First-principles data

Formula & Space group & System & Theory & Result \\
\hline
zinc-blende BP & F-43m & +2.4% biaxial strain in the (001) plane & PBE & ΔE vs. the undeformed cell 15.15 meV atom⁻¹; mean biaxial stress (tension positive) 8.411 GPa \\
SnGe3SSe3 & Pm & +1.2% uniaxial strain along [010] & rev-vdW-DF2 & ΔE vs. the undeformed cell 0.531 meV atom⁻¹; σ$_{uniaxial}$ (tensile > 0) 0.615 GPa \\
YCuOS & Pmm2 & +2.4% equibiaxial strain in (001), other strain components zero & r²SCAN & ΔE vs. the undeformed cell 15.80 meV atom⁻¹; mean biaxial stress (tension positive) 6.068 GPa \\
HfGeO4 & Cmmm & +3% biaxial strain in the (001) plane & LDA & ΔE vs. the undeformed cell 23.49 meV atom⁻¹; mean biaxial stress (tension positive) 11.51 GPa \\
Ni$_{6}$GeSi$_{5}$ & Pmm2 & -3.6% equibiaxial strain in (001), other strain components zero & PET-OMat-S (machine-learned potential) & ΔE vs. the undeformed cell 38.69 meV atom⁻¹; mean biaxial stress (tension positive) -16.11 GPa \\
Hg$_{2}$SSe & P3m1 & (0001) in-plane biaxial strain of +2.4% & PET-OMat-S (machine-learned potential) & ΔE vs. the undeformed cell 7.994 meV atom⁻¹; mean biaxial stress (tension positive) 1.810 GPa \\
ScYAl$_{2}$O$_{6}$ & P$\bar{3}$m1 & (11$\bar{2}$0) in-plane biaxial strain of +1.6% & SevenNet-l3i5 (machine-learned potential) & ΔE vs. the undeformed cell 4.935 meV atom⁻¹; mean biaxial stress (tension positive) 4.379 GPa \\
Al$_{4}$PAs$_{3}$ & R3m & (0001) in-plane biaxial strain of -1.5% & LDA & ΔE vs. the undeformed cell 5.203 meV atom⁻¹; mean biaxial stress (tension positive) -2.667 GPa \\
Si3C5 & P-43m & -0.75% biaxial strain in the (001) plane & SevenNet-l3i5 (machine-learned potential) & ΔE vs. the undeformed cell 1.321 meV atom⁻¹; mean biaxial stress (tension positive) -3.026 GPa \\
ZrTi3Si4 & Pm & -0.75% biaxial strain in the (001) plane & PET-OMat-S (machine-learned potential) & ΔE vs. the undeformed cell 1.416 meV atom⁻¹; mean biaxial stress (tension positive) -1.966 GPa \\
AuCuSn$_{8}$ & C222 & shear strain of +3% between the [100] and [001] directions & PBEsol & ΔE vs. the undeformed cell 2.728 meV atom⁻¹; tangential stress 1.217 GPa \\
Cd$_{4}$S$_{3}$Se & Cm & (001) in-plane biaxial strain of -1.5% & Stillinger-Weber (force field) & ΔE vs. the undeformed cell 4.476 meV atom⁻¹; mean biaxial stress (tension positive) -1.913 GPa \\